Au-In-Sn compound Au2InSn (R3m), (11-20)-oriented surface, 7.9 Å film | DFT (LDA) (remark: doubtful: it includes the strain energy of another functional's geometry) | surface energy per unit area: 0.67 J/m^2
potassium copper niobium selenide K2CuNbSe4 (Fddd), (010)-oriented surface, 10.0 Å film | DFT-r2SCAN | electron affinity (EA): 3.66 eV